Computed values

Crystal, Symmetry, System, Method, Result
Cu3NiO4, P-1, -, r2SCAN+U, maximum local magnetic moment 1.65 μB; saturation magnetization 0.00 T; energy by which FM order is favored over the best competing order -52 meV per magnetic atom
calcite-type AlBO3, -, -, derived from r2SCAN and from AFQMC on cohesion (with the RPA's size correction), AFQMC cohesive energy density 0.834 eV/Å³
Sc3NiC4, Immm, -, r²SCAN, magnetization M 0.00 μB/atom
SnAt2, P-3m1, (0001) surface, r²SCAN, surface formation energy 0.03 J/m^2
SrMo2O6, P-1, without spin polarization, r²SCAN, density 5.11 g/cc; cohesive energy (E_coh) 5.84 eV per atom; electronic DOS g(EF) 0.065 per eV per atom
D019 ZrNi3, P63/mmc, -, BEEF-vdW, magnetization M 0.00 μB/atom
LiCaFeF6, P-31c, -, HSE06, calculated band gap 5.42 eV
YMoAlC, Amm2, -, r²SCAN, heat of formation -0.41 eV per atom